Crystal & Symmetry & Case & Functional & Remark & Substitution energy E_sub [eV] \\
\hline
alpha-aluminum trifluoride & R-3c & Si_Al defect, 1 out of 8 & PBE+D3 & doubtful: it includes the strain energy of another functional's geometry & 5.81 \\